Computed values

- Cs3Ag2I [C2/c]: DFT-PBEsol formation energy -0.38 eV/atom
- K5P2Rb [P3m1, no. 156]: DFT-r2SCAN lattice constant a 5.700 Å, lattice constant c 10.19 Å
- MgPd7Te2 [I4/mmm], neutral Pd interstitial, 30-atom cell, from the pure elements: r2SCAN+rVV10 formation energy 0.09 eV
- NiSn, (11-20) slab, ~14 Å thick, outermost Sn replaced by Al: DFT-PBEsol (remark: doubtful) density of states within about 0.2 eV of the Fermi level 0.466 states/eV per atom
- L12 FePd3, Ag_Fe center, substituted fraction x = 1/8: SevenNet-0 (machine-learned potential) substitution energy 0.05 eV
- Pb5Se2Te3 (1 0 0) surface [Immm, no. 71], slab thickness = 6.7 Å: HISS (remark: doubtful: the cells may differ in a second way, such as a distortion that only some of them made, so their differences needn't come from the stated change) computed smallest direct gap 0.903 eV
- BiFe2O6Sn [R3, no. 146], V_Fe^0 center (3-fold site), 40 atoms per supercell, pure elements as reference: DFT-PBEsol (remark: not the ground state) formation energy 0.58 eV
- AgS2Y [P212121, no. 19], Br_S center (site 2 of 2), substituted fraction x = 1/16: DFT-r2SCAN substitution energy 1.16 eV
- MoNi2, (001) slab, ~11 Å thick, outermost Ni replaced by Co: DFT-PBEsol magnetic moment 0.30 μB/atom
- As4S4SiSn3 [P1, no. 1]: HSE06+D3 (remark: doubtful: the cell and its end members may not have kept one structure) energy of mixing from SiAsS and SnAsS in the P-1 structure 6.905 meV/atom
- CuPt-ordered GaInSb2 [R3m, no. 160]: DFT-r2SCAN density of states within about 0.4 eV of the Fermi level 0.044 states/eV per atom
- Ti4Ta2C5 [C2/m], (110) surface, 4.4 Å film: DFT-PBEsol work function 3.20 eV
- 2H-NbTe2 [P63/mmc]: HSE06+D3(BJ) density of states within about 0.2 eV of the Fermi level 0.756 states/eV per atom
- Al7GeMg4 [C2, no. 5], closely spaced impurity pair: HISS (remark: doubtful: it includes the strain energy of another functional's geometry) interaction energy of the pair (negative for attraction) 0.051 eV
- Ru3Rh [Imm2]: DFT-PBEsol bulk modulus 336 GPa
- alpha-Po (3 1 1) surface, slab thickness = 11.9 Å: SOGGA work function 4.53 eV
- Ir5Ti6 (0 1 0) surface [Cmmm, no. 65], slab thickness = 6.3 Å: DFT-HSE06 work function 4.51 eV
- BeS2Zn, (11-20) slab, ≈7-Å-thick layer, film plane {110} in the underlying cubic frame: TASK electron affinity 2.23 eV
- Al6GaNP6 [Cm, no. 8], As_P center (site 5 of 6), substituted fraction x = 1/18: DFT-HSE06 computed widest gap near the Fermi level 1.553 eV, computed gap between filled and empty levels 1.553 eV
- Hg2SeTe (1 0 0) surface [Pmn21, no. 31], slab thickness = 13.4 Å: LAK electron affinity 4.59 eV
- open-framework Si (Si24) [Cmcm, no. 63]: vdW-DF-cx computed widest gap near the Fermi level 0.473 eV, computed gap between filled and empty levels 0.473 eV [experiment: band gap 1.3 eV (open-framework Si24, quasidirect)]
- GaSe [P-6m2, no. 187], Rh_Ga center (site 1 of 2), substituted fraction x = 1/16: optB88-vdW (remark: doubtful: it includes the strain energy of another functional's geometry) substitution energy 1.83 eV
- CuSe2Y (11-20) surface [P3m1, no. 156], slab thickness = 8.1 Å: DFT-r2SCAN ionization potential 4.76 eV
- WMoGe2, (11-20) film, about 10 Å thick, with Si for the outermost Ge: DFT-PBEsol work function 4.28 eV